{"compound": "orthorhombic GeO8Y4 (110)", "space_group": "Pnma, orthorhombic", "system": "YO-terminated, with O beneath", "method": "r²SCAN", "γ_surf [J m-2]": 1.49}
{"compound": "orthorhombic Fe5P3Zr (001)", "space_group": "Pnma, orthorhombic", "system": "P-terminated, with Fe and Fe beneath", "method": "r²SCAN", "γ_surf [J m-2]": 1.96}
{"compound": "orthorhombic MnO8Sb2Ti (010)", "space_group": "Cmmm, orthorhombic", "system": "terminated by 2 O, with MnTiSb2O4 beneath", "method": "r2SCAN+U", "γ_surf [J m-2]": 0.62}
{"compound": "CsCl-type LaZn (111)", "system": "terminated by half a layer of Zn, with La beneath", "method": "r²SCAN", "γ_surf [J m-2]": 0.98}
{"compound": "monoclinic BiKP2S7 (100)", "space_group": "P21/c, monoclinic", "system": "S-terminated, with S and BiS beneath", "method": "r2SCAN+rVV10", "γ_surf [J m-2]": 0.30}
{"compound": "orthorhombic Ga2Sc (001)", "space_group": "Imma, orthorhombic", "system": "terminated by 2 Ga, with Sc beneath", "method": "r²SCAN", "γ_surf [J m-2]": 1.35}
{"compound": "monoclinic Cd2Mn3O8 (100)", "space_group": "C2/m, monoclinic", "system": "Cd-terminated, with 4 O beneath", "method": "r2SCAN+U", "γ_surf [J m-2]": 0.97}
{"compound": "triclinic C2H10Ga2Ge4N2O12 (1-20)", "space_group": "P-1, triclinic", "system": "terminated by 2 O, with 2 H beneath", "method": "r2SCAN+rVV10", "γ_surf [J m-2]": 0.75}
{"compound": "tetragonal AuIn4Rh (101)", "space_group": "P4/mmm, tetragonal", "system": "In-terminated, with In and RhAu beneath", "method": "r²SCAN", "γ_surf [J m-2]": 0.80}
{"compound": "orthorhombic Bi3NbO7 (010)", "space_group": "C2221, orthorhombic", "system": "terminated by O (out of 4 O), with 2 Bi, 3 O (out of 4 O) and 2 O beneath", "method": "r²SCAN", "γ_surf [J m-2]": 0.47}
{"compound": "triclinic C10H18O4Sn2 (011)", "space_group": "P-1, triclinic", "system": "terminated by 2 H, with H (out of H2C2O), C (out of H2C2), C (out of H2C), half a layer of H, SnH2, half a layer of H, H, 2 H (out of H2C), H2C (out of H2C2), HC2O (out of H2C2O), H and HO beneath", "method": "r2SCAN+rVV10", "γ_surf [J m-2]": 0.24}
{"compound": "RbAu", "space_group": "Pm-3m", "system": "(110) surface, ending in RbAu over RbAu", "method": "r²SCAN", "γ_surf [J m-2]": 0.21}
{"compound": "CsCl-type PtSc (111)", "system": "terminated by half a layer of Sc, with Pt beneath", "method": "r²SCAN", "γ_surf [J m-2]": 1.49}
{"compound": "orthorhombic CuPSe (011)", "space_group": "Pnma, orthorhombic", "system": "CuP-terminated, with Se beneath", "method": "r²SCAN", "γ_surf [J m-2]": 0.35}
{"compound": "monoclinic BaInPt2Sn (100)", "space_group": "P21/m, monoclinic", "system": "Sn-terminated, with Pt beneath", "method": "r²SCAN", "γ_surf [J m-2]": 0.76}
{"compound": "orthorhombic N6WZr3 (130)", "space_group": "Cmc21, orthorhombic", "system": "N-terminated, with Zr and N beneath", "method": "r²SCAN", "γ_surf [J m-2]": 1.65}
{"compound": "orthorhombic AgCaMg2 (001)", "space_group": "Cmcm, orthorhombic", "system": "Mg-terminated, with CaAg beneath", "method": "r²SCAN", "γ_surf [J m-2]": 0.86}
{"compound": "cubic AlS8V4 (100)", "space_group": "F-43m, cubic", "system": "terminated by 4 S, with 2 V beneath", "method": "r²SCAN", "γ_surf [J m-2]": 0.37}
{"compound": "orthorhombic GeMnY (100)", "space_group": "Pnma, orthorhombic", "system": "Y-terminated, with Mn beneath", "method": "r²SCAN", "γ_surf [J m-2]": 1.53}
{"compound": "Li2FeBr4", "space_group": "Cmmm", "system": "(110) surface, ending in half a plane of Li over 2 Br", "method": "r2SCAN+U", "γ_surf [J m-2]": 0.18}
{"compound": "CsCl-type RhSc (110)", "system": "RhSc-terminated, with RhSc beneath", "method": "r²SCAN", "γ_surf [J m-2]": 1.83}
{"compound": "δ-NV (111)", "system": "terminated by half a layer of V, with N beneath", "method": "r²SCAN", "γ_surf [J m-2]": 2.33}
{"compound": "orthorhombic GaGe2NiY (010)", "space_group": "Cmmm, orthorhombic", "system": "GaGe-terminated, with Ni beneath", "method": "r²SCAN", "γ_surf [J m-2]": 1.28}
{"compound": "infinite-layer SrCuO2", "space_group": "P4/mmm", "system": "(101) surface, ending in half a plane of O over SrCuO", "method": "r²SCAN", "γ_surf [J m-2]": 1.10}